We ran PET-OMAD-S (machine-learned potential) on the (001) surface of GaAl2 (C2/m) (film thickness 9.4 Å) and found that its γ_surf is 0.77 J/m^2.
When the (0001) surface of C40 niobium disilicide (film thickness 8.8 Å) is calculated with vdW-DF-C09 (remark: doubtful: it includes the strain energy of another functional's geometry), the γ_surf is 2.72 J/m^2.
We ran SevenNet-0 (machine-learned potential) on the (110) surface of cubic double perovskite BYNO (film thickness 9.0 Å) and found that its γ_surf is 1.13 J/m^2.
When the (10-10) surface of Pb2CdS2Se (P-3m1) (7.1 Å film) is calculated with GGA-PBEsol, the γ_surf is 0.43 J/m^2.
We ran LDA on the (010) surface of Ni2GeSi (P2_1/m) (film thickness 10.1 Å) and found that its γ_surf is 2.04 J/m^2.
In the lab, CdO (Fm-3m) shows a mean surface energy of 0.5 J/m² (rough surface enthalpy from heat of dissolution of powder, heat of solution calorimetry). When the (001) surface of rock-salt cadmium(II) oxide (film thickness 14.1 Å) is calculated with LDA, the γ_surf is 0.85 J/m^2.
We ran LDA on the (11-20) surface of layered lithium niobite (film thickness 4.3 Å) and found that its γ_surf is 2.65 J/m^2.
We ran PET-MAD-S 1.6 (machine-learned potential) on the (11-20) surface of ZrMoN2 (P-6m2) (film thickness 8.9 Å) and found that its γ_surf is 1.73 J/m^2.
When the (11-20) surface of InAl3N4 (P3m1) (4.8 Å film) is calculated with r²SCAN, the γ_surf is 2.03 J/m^2.
When the (11-20) surface of indium bismuthide (InBi) (P6_3/mmc) (film thickness 8.7 Å) is calculated with PET-OMAD-S (machine-learned potential), the γ_surf is 0.18 J/m^2.
We ran LDA on the (100) surface of IrCuAl4 (I422) (12.1 Å film) (remark: doubtful: it includes the strain energy of another functional's geometry) and found that its γ_surf is 1.72 J/m^2.
We ran revPBE on the (110) surface of B2 ScCu (Pm-3m) (film thickness 13.8 Å) (remark: doubtful: it includes the strain energy of another functional's geometry) and found that its γ_surf is 1.18 J/m^2.
We ran r²SCAN on the (100) surface of SrPd2As2 (I4/mmm) (film thickness 8.7 Å) and found that its γ_surf is 0.83 J/m^2.
We ran PBE+D3(BJ) on the (100) surface of GeSiO4 (Pmn2_1) (film thickness 8.4 Å) (remark: doubtful: it includes the strain energy of another functional's geometry) and found that its γ_surf is 2.37 J/m^2.
When the (10-11) surface of ilmenite-type sodium niobium oxide (film thickness 17.9 Å) is calculated with GGA-PBE, the γ_surf is 0.57 J/m^2.
When the (010) surface of Hf2CN (C2/m) (4.9 Å film) is calculated with GGA-PBE, the γ_surf is 3.34 J/m^2.
When the (001) surface of WMo2Si6 (C222) (film thickness 19.7 Å) is calculated with PET-MAD-S 1.6 (machine-learned potential), the γ_surf is 1.75 J/m^2.
Experiment gives Ti (P63/mmc) a mean surface energy of 1.7 J/m². We ran MEAM (force field) on the (10-10) surface of omega-phase titanium (film thickness 6.6 Å) and found that its γ_surf is 2.79 J/m^2.
When the (0001) surface of α-rhodium sesquioxide (film thickness 9.3 Å) is calculated with WC (remark: doubtful: it includes the strain energy of another functional's geometry), the γ_surf is 1.42 J/m^2.
We ran PET-MAD-S 1.6 (machine-learned potential) on the (10-10) surface of AlIn2Ga3As6 (P31m) (film thickness 18.4 Å) and found that its γ_surf is 0.53 J/m^2.
When the (001) surface of WPt (Pmma) (film thickness 15.0 Å) is calculated with rev-vdW-DF2 (remark: doubtful: it includes the strain energy of another functional's geometry), the γ_surf is 2.66 J/m^2.
When the (11-20) surface of In3GaN4 (R3m) (film thickness 5.2 Å) is calculated with PET-MAD-S 1.6+D3(BJ) (machine-learned potential), the γ_surf is 1.70 J/m^2.
When the (100) surface of SrSnP (P4/nmm) (4.3 Å film) is calculated with r²SCAN (remark: doubtful: it includes the strain energy of another functional's geometry), the γ_surf is 0.73 J/m^2.
When the (001) surface of rutile-type palladium(II) fluoride (P4_2/mnm) (film thickness 5.2 Å) is calculated with SevenNet-l3i5 (machine-learned potential), the γ_surf is 0.52 J/m^2.
When the (010) surface of GaNbO4 (Cmmm) (10.0 Å film) is calculated with GGA-PBEsol, the γ_surf is 0.36 J/m^2.
When the (110) surface of InCo (Pm-3m) (film thickness 13.0 Å) is calculated with GGA-PBEsol, the γ_surf is 1.34 J/m^2.
We ran GGA-PBEsol on the (10-10) surface of tantalum mononitride (TaN) (P6_3/mmc) (film thickness 7.5 Å) and found that its γ_surf is 2.49 J/m^2.
When the (001) surface of Mg2Zn (C2/c) (film thickness 7.5 Å) is calculated with LDA (remark: doubtful: it includes the strain energy of another functional's geometry), the γ_surf is 0.69 J/m^2.
When the (110) surface of HfTiGe2Si2 (F222) (8.7 Å film) is calculated with GGA-PBE, the γ_surf is 1.79 J/m^2.
When the (11-20) surface of TaNbN2 (P-6m2) (film thickness 10.3 Å) is calculated with GGA-PBE (remark: doubtful: it includes the strain energy of another functional's geometry), the γ_surf is 2.45 J/m^2.
We ran GGA-PBE on the (11-20) surface of WSiC2 (P3m1) (4.7 Å film) and found that its γ_surf is 1.97 J/m^2.
When the (100) surface of Sc3InN4 (I4/mmm) (film thickness 11.3 Å) is calculated with SevenNet-0+D3(BJ) (machine-learned potential), the γ_surf is 1.52 J/m^2.